First-principles data

PET-OMat-S (machine-learned potential) predicts that ThBi$_{3}$ (Pm$\bar{3}$m) has a formation energy of -0.30 eV per atom.
PBEsol predicts that CdHgZn$_{2}$Te$_{4}$ (P3m1) (2 + 2 superlattice) has a formation energy of -0.29 eV per atom.